{"formula": "orthorhombic LaBiAl2O6", "sg": "Imm2", "xc": "AM05", "remark": "doubtful: it includes the strain energy of another functional's geometry", "formation energy [eV per atom]": -2.7}
{"formula": "orthorhombic K2Li4AsSb", "sg": "Pmm2", "xc": "r2SCAN", "formation energy [eV per atom]": -0.7}